compound  space group  method  result
C<sub>22</sub>H<sub>42</sub>N<sub>4</sub>NiO<sub>6</sub>  P-1, no. 2  r2SCAN+rVV10  magnetisation 0.041 T
Y<sub>2</sub>AgSe  Cmcm, no. 63  DFT-r2SCAN  plasma frequency 3.09 eV; rms Fermi velocity 4.21 ×10⁵ m/s; resistivity times mean free path 23.2 ×10⁻¹⁶ Ω m²; lowest plasma frequency 1.91 eV; highest plasma frequency 3.60 eV; resistivity times mean free path along best axis 17.5 ×10⁻¹⁶ Ω m²
C<sub>10</sub>H<sub>18</sub>MnN<sub>4</sub>O<sub>10</sub>  C2/m, no. 12  r2SCAN+U+rVV10  mean Bader basin volume (N) 13.5 Å³; mean Bader basin volume (H) 2.8 Å³; mean Bader basin volume (Mn) 10.3 Å³; mean Bader basin volume (C) 9.0 Å³; mean Bader basin volume (O) 17.1 Å³
CsWBr<sub>6</sub>  R3m, no. 160  r2SCAN+U+rVV10  effective density of valence states at 300 K 3.3e+20 per cm³; distance to the next valence band of its spin 0.18 eV; distance to the valence top of the other spin 0.22 eV
Y3Mg2Au3Zn  Amm2  DFT-r2SCAN  shear modulus 26.5 GPa; Young's modulus 71.8 GPa; Poisson ratio 0.35; density 8.19 g/cm³; hydrostatic bulk modulus 81.8 GPa; universal anisotropy index 1.4
La<sub>7</sub>SbSe<sub>5</sub>  Cmcm, no. 63  r2SCAN+rVV10  formation energy -2.0 eV per atom
ZrNb<sub>3</sub>S<sub>6</sub>  P6<sub>3</sub>22, no. 182  DFT-r2SCAN  electrons per atom (filled shells, Zr 4d) 2.9; electrons per atom (filled shells, Nb 4d) 4.2; electrons per atom (filled shells, S 3p) 4.5; band centre from the Fermi level (filled shells, S 3p) -4.78 eV
YAgSi  P2<sub>1</sub>/m, no. 11  DFT-r2SCAN  electrons per atom (filled shells, Y 4d) 2.1; band centre from the Fermi level (filled shells, Y 4d) -2.67 eV; electrons per atom (filled shells, Ag 4d) 9.7; band centre from the Fermi level (filled shells, Ag 4d) -5.58 eV; electrons per atom (filled shells, Si 3p) 3.4; band centre from the Fermi level (filled shells, Si 3p) -2.66 eV
CaMgGe2  Pnma  DFT-r2SCAN  colour CIELAB (L*) 73; colour CIELAB (a*) -3; colour CIELAB (b*) -4; colour CIELAB (C*) 5
ScNi<sub>2</sub>Al<sub>5</sub>  Immm, no. 71  DFT-r2SCAN  mean Bader basin volume (Sc) 12.8 Å³; mean Bader basin volume (Ni) 29.6 Å³; mean Bader basin volume (Al) 10.4 Å³
Sr<sub>2</sub>Sc<sub>4</sub>As<sub>3</sub>O<sub>2</sub>  I4/mmm, no. 139  DFT-r2SCAN  interband ε2 (0.5 eV) 15; interband ε2 (0.75 eV) 17; interband ε2 (1 eV) 7.5; interband ε2 (1.25 eV) 10; interband ε2 (1.5 eV) 9.6; interband ε2 (2 eV) 2.5
Sc<sub>6</sub>Mn<sub>2</sub>Ga  Immm, no. 71  DFT-r2SCAN  plasma frequency 1.43 eV; rms Fermi velocity 1.39 ×10⁵ m/s; resistivity times mean free path 38.4 ×10⁻¹⁶ Ω m²; lowest plasma frequency 1.22 eV; highest plasma frequency 1.53 eV; resistivity times mean free path along best axis 32.3 ×10⁻¹⁶ Ω m²
MgZnSe2  Pmc21  r2SCAN+rVV10  electron mass (along a) 0.16 m_e; electron mass (along c) 0.19 m_e; electron mass (along b) 0.20 m_e
La2MgO2Se2  P-4m2  DFT-r2SCAN  distance to the next valence band 0.00 eV
Ac<sub>4</sub>Rh<sub>3</sub>  C2/m, no. 12  DFT-r2SCAN  formation energy -0.7 eV per atom
C<sub>16</sub>H<sub>24</sub>CoN<sub>6</sub>O<sub>12</sub>  P-1, no. 2  r2SCAN+rVV10  distance to the next valence band of its spin 0.06 eV; distance to the valence top of the other spin 0.37 eV
CaIn<sub>2</sub>GaSn  Cmcm, no. 63  DFT-r2SCAN  states at the Fermi level per eV per atom of its element (Ca 3d) 0.32; states at the Fermi level per eV per atom of its element (In 5s) 0.064; states at the Fermi level per eV per atom of its element (In 5p) 0.34; states at the Fermi level per eV per atom of its element (Ga 4s) 0.13; states at the Fermi level per eV per atom of its element (Ga 4p) 0.25; states at the Fermi level per eV per atom of its element (Sn 5s) 0.059
Er<sub>3</sub>SiO<sub>4</sub>(SeO<sub>3</sub>)<sub>2</sub>F  Pnna, no. 52  DFT-r2SCAN  mean Bader charge (Er) 2.29 e; mean Bader charge (Si) 3.31 e; mean Bader charge (Se) 2.11 e; mean Bader charge (O) -1.36 e; mean Bader charge (F) -0.82 e
Ba<sub>7</sub>Mn(BO<sub>3</sub>)<sub>6</sub>  R-3, no. 148  r2SCAN+U  field gradient Vzz (Mn) 1.39 ×10²¹ V/m²; field gradient's asymmetry (Mn) 0.00; quadrupole coupling size (Mn) 11.1 MHz; highest NQR line (Mn) 3.32 MHz; field gradient Vzz (B) 2.54 ×10²¹ V/m²; field gradient's asymmetry (B) 0.38
Zr<sub>2</sub>FeIr  P4/mmm, no. 123  DFT-r2SCAN  formation energy -0.5 eV per atom
Ti<sub>8</sub>C<sub>3</sub>N<sub>2</sub>  C2/m, no. 12  DFT-r2SCAN  states at the Fermi level 0.44 per eV per atom
Sc<sub>6</sub>Sn<sub>2</sub>Si  P-62m, no. 189  DFT-r2SCAN  states at the Fermi level 0.45 per eV per atom
C<sub>12</sub>H<sub>9</sub>ClN<sub>4</sub>OS  P-1, no. 2  r2SCAN+rVV10 shifted to the HSE06 gap  refractive index at 589 nm (at 57° from c) 1.58; refractive index at 589 nm (at 39° from b) 2.00; refractive index at 589 nm (at 29° from a) 2.22
SrRh<sub>2</sub>SiAs  I4mm, no. 107  DFT-r2SCAN  reflectance (450 nm) 44 %; reflectance (550 nm) 45 %; reflectance (633 nm) 50 %; reflectance (650 nm) 51 %
Cr2CoIr  Pmm2  DFT-r2SCAN  mean Bader basin volume (Cr) 10.2 Å³; mean Bader basin volume (Co) 12.7 Å³; mean Bader basin volume (Ir) 18.2 Å³
Am<sub>8</sub>Sb<sub>3</sub>O<sub>8</sub>  C2/m, no. 12  DFT-r2SCAN  states at the Fermi level per eV per atom of its element (Am 6d) 0.12; states at the Fermi level per eV per atom of its element (Am 5f) 1.36; states at the Fermi level per eV per atom of its element (Sb 5s) 0.041; states at the Fermi level per eV per atom of its element (Sb 5p) 0.49; states at the Fermi level per eV per atom of its element (O 2p) 0.14
KLaTeS  R3m, no. 160  r2SCAN+rVV10  electrons per atom (filled shells, K 3p) 6.0; band centre from the valence band top (filled shells, K 3p) -13.42 eV; electrons per atom (filled shells, La 5d) 1.8; electrons per atom (filled shells, La 4f) 0.2; band centre from the valence band top (filled shells, La 4f) -1.09 eV; electrons per atom (filled shells, Te 5s) 1.7
Sr<sub>3</sub>Zn<sub>4</sub>Sn<sub>4</sub>  Immm, no. 71  DFT-r2SCAN  reflectance (450 nm) 54 %; reflectance (550 nm) 56 %; reflectance (633 nm) 53 %; reflectance (650 nm) 51 %
Hg<sub>3</sub>RuO<sub>2</sub>F<sub>6</sub>  P-3m1, no. 164  DFT-HSE06  theoretical band gap 2.5 eV
SnMoF<sub>6</sub>  P-1, no. 2  r2SCAN+U  electron mass (at 12° from a) 43 m_e
K<sub>2</sub>GeSe<sub>3</sub>  P-1, no. 2  r2SCAN+rVV10 shifted to the HSE06 gap  onset of direct absorption at 1 per μm 2.86 eV; theoretical onset above band gap 0.20 eV; onset of direct absorption at 10 per μm 3.31 eV; direct absorption at 589 nm 0.00 per μm; efficiency of an ideal solar cell 0.5 μm thick by direct absorption 6.1 %
Ca<sub>2</sub>Ru<sub>2</sub>Si<sub>2</sub>B  C2/m, no. 12  DFT-r2SCAN  reflectance (450 nm) 45 %; reflectance (550 nm) 40 %; reflectance (633 nm) 45 %; reflectance (650 nm) 45 %